Simulation summary

At the DFT (r2SCAN) level, a Nb-on-Hf substitution (site 1 of 2) in Hf4ZnC2Sb (#187) (substituted fraction x = 1/16) shows an electronic density of states near the Fermi level (within about 0.4 eV) of 0.442 states/eV per atom.

According to hybrid DFT (HSE06), a neutral Ge vacancy in La8Ge3Se5 (#166) (32-atom supercell) has an electronic density of states near the Fermi level (within about 0.4 eV) of 0.327 states/eV per atom.

According to EAM (force field), Ti4FeNi (#65) (remark: without LO-TO splitting) has a top zone-centre optical mode of 304 cm^-1.

At the DFT-PBEsol level, a neutral In-on-Al antisite (next to 11 Al and 1 In) in InAl8 (I4/mmm) (27-atom cell) (remark: doubtful) shows an electronic density of states near the Fermi level (within about 0.4 eV) of 0.438 states/eV per atom.

At the DFT-PBEsol level, a neutral Rh vacancy in Fe7Rh (#166) (32-atom supercell) shows an electronic density of states near the Fermi level (within about 0.4 eV) of 1.004 states/eV per atom, a spin polarization near the Fermi level of 10.89 %, a total spin magnetic moment of the cell of 68.36 μB and a maximum atom-resolved spin moment of 2.540 μB.

According to DFT (r2SCAN), a (101)-oriented surface of Cr5Al (#123) (film thickness 5.5 Å) (remark: doubtful) has an electronic density of states near the Fermi level (within about 0.2 eV) of 0.559 states/eV per atom, a spin polarization near the Fermi level of -13.08 % and a maximum atom-resolved spin moment of 3.783 μB.

At the BEEF-vdW level, a neutral Sn interstitial in AuCu6Sn5 (P-6m2) (36-atom cell, from the pure elements) (remark: doubtful: it includes the strain energy of another functional's geometry) shows an energy of formation of 0.67 eV.

At the DFT-PBEsol level, Pb4CdSTe4 (#166) shows a directionally averaged hole effective mass (harmonic mean) of 0.197 m_e, an arithmetic mean of the Voigt and Reuss shear moduli of 20.99 GPa, a Young's modulus (Voigt–Reuss–Hill average) of 55.19 GPa, an elastic constant C11 of 76.71 GPa and an elastic constant C12 of 34.37 GPa.

According to DFT-PBEsol, a (001)-cut slab of FeCo6Ni2 (about 10 Å thick, orientation given in the ordered crystal's axes, with platinum in place of the outermost cobalt) has an electronic density of states near the Fermi level (within about 0.2 eV) of 1.246 states/eV per atom, a spin polarization near the Fermi level of -58.84 % and a maximum atom-resolved spin moment of 2.693 μB.

According to HISS, CrSnO2 (#166) has an electronic density of states near the Fermi level (within about 0.4 eV) of 0.099 states/eV per atom, a spin polarization near the Fermi level of -2.67 % and a maximum atom-resolved spin moment of 2.660 μB.

Experimentally, SiO2 (phase not stated) has a band gap of 9.0 eV (300 K). At the LAK level, SiO2 (#19) shows a calculated energy band gap of 5.88 eV.

According to DFT-PBEsol, a (100)-cut slab of Sc2Pt2Ga (about 8 Å thick, orientation given in the ordered crystal's axes, with indium in place of the outermost gallium) has a work function of 4.37 eV.

At the DFT (r2SCAN) level, a neutral O vacancy (site 4 of 8) in MgZn7O8 (R3m) (48-atom cell, from the pure elements) shows an energy of formation of 4.11 eV.

At the HISS level, a (100)-oriented surface of Al6PAs5 (#5) (film thickness 17.9 Å) shows a calculated energy band gap of 1.94 eV.

According to MS-B86bl, a (100)-oriented surface of CaMnRhP2 (#119) (film thickness 7.9 Å) has an electronic density of states near the Fermi level (within about 0.2 eV) of 0.499 states/eV per atom, a spin polarization near the Fermi level of -24.96 % and a maximum atom-resolved spin moment of 2.879 μB.

According to DFT (r2SCAN), Hg2Zn3S4Se (I-4m2) has a volume per atom of 22.6 Å³/atom.